Q: What does DFT-PBEsol give for Au_i migration in θ-aluminum(III) oxide in C2/m (path: the lowest for long-range travel along one line, charge +1) (remark: a rival form or path lies close; not checked against measurements)?
A: The lowest principal value of the saddle's elastic dipole less the ground state's orientation average (positive if it expands the crystal) is -3.6 eV, the middle principal value of the saddle's elastic dipole less the ground state's orientation average (positive if it expands the crystal) is 2.1 eV and the highest principal value of the saddle's elastic dipole less the ground state's orientation average (positive if it expands the crystal) is 7.3 eV.

Q: What does DFT-PBEsol give for Pt_i migration in wurtzite beryllium monoxide (path: the lowest for long-range travel within one plane, charge 0) (remark: a rival form or path lies close; not checked against measurements)?
A: The lowest principal value of the saddle's elastic dipole less the ground state's orientation average (positive if it expands the crystal) is -5.2 eV, the middle principal value of the saddle's elastic dipole less the ground state's orientation average (positive if it expands the crystal) is -2.7 eV and the highest principal value of the saddle's elastic dipole less the ground state's orientation average (positive if it expands the crystal) is 5.9 eV.

Q: What does DFT-PBEsol give for C_i migration in ZB indium monophosphide (path: the lowest for long-range travel, charge +2) (remark: a rival form or path lies close; the same calculation in r2SCAN missed its lab check)?
A: The lowest principal value of the saddle's elastic dipole less the ground state's orientation average (positive if it expands the crystal) is -6.2 eV, the middle principal value of the saddle's elastic dipole less the ground state's orientation average (positive if it expands the crystal) is 0.7 eV and the highest principal value of the saddle's elastic dipole less the ground state's orientation average (positive if it expands the crystal) is 4.8 eV.

Q: What does DFT-PBEsol give for Ar migration by the interstitial mechanism in rutile GeO2 in P42/mnm (path: the lowest for long-range travel along one line, charge 0) (remark: not checked against measurements)?
A: The lowest principal value of the saddle's elastic dipole less the ground state's orientation average (positive if it expands the crystal) is -4.4 eV, the middle principal value of the saddle's elastic dipole less the ground state's orientation average (positive if it expands the crystal) is 1.6 eV and the highest principal value of the saddle's elastic dipole less the ground state's orientation average (positive if it expands the crystal) is 10.7 eV.

Q: What does DFT-HSE06 give for Sn_i migration in cubic scandium sesquioxide in Ia-3 (path: the lowest for long-range travel, charge +4) (remark: a rival form or path lies close; not checked against measurements)?
A: The lowest principal value of the saddle's elastic dipole less the ground state's orientation average (positive if it expands the crystal) is 4.7 eV, the middle principal value of the saddle's elastic dipole less the ground state's orientation average (positive if it expands the crystal) is 13.0 eV and the highest principal value of the saddle's elastic dipole less the ground state's orientation average (positive if it expands the crystal) is 16.4 eV.

Task: estimate the DFT-PBEsol result for vacancy-assisted diffusion of substitutional P on N sites in WC-type tantalum(III) nitride (path: the lowest for long-range travel within one plane) (remark: a rival form or path lies close; a doubtful electronic state; not checked against measurements).
Answer: lowest principal value of the saddle's elastic dipole less the ground state's orientation average (positive if it expands the crystal) -2.2 eV, middle principal value of the saddle's elastic dipole less the ground state's orientation average (positive if it expands the crystal) -1.4 eV and highest principal value of the saddle's elastic dipole less the ground state's orientation average (positive if it expands the crystal) 10.2 eV

Q: What does RPBE give for Mg migration by the vacancy mechanism in Ni in Fm-3m (path: the lowest for long-range travel, on Ni's site, paired with a vacancy of Ni) (remark: this method missed its lab check)?
A: The lowest principal value of the saddle's elastic dipole less the ground state's orientation average (positive if it expands the crystal) is -2.1 eV, the middle principal value of the saddle's elastic dipole less the ground state's orientation average (positive if it expands the crystal) is 0.7 eV and the highest principal value of the saddle's elastic dipole less the ground state's orientation average (positive if it expands the crystal) is 7.5 eV.

Task: estimate the DFT-r2SCAN result for Zr_i migration in rutile tin(IV) oxide in P42/mnm (path: the lowest for long-range travel along one line, charge +4) (remark: not checked against measurements).
Answer: lowest principal value of the saddle's elastic dipole less the ground state's orientation average (positive if it expands the crystal) -7.8 eV, middle principal value of the saddle's elastic dipole less the ground state's orientation average (positive if it expands the crystal) 4.1 eV and highest principal value of the saddle's elastic dipole less the ground state's orientation average (positive if it expands the crystal) 4.1 eV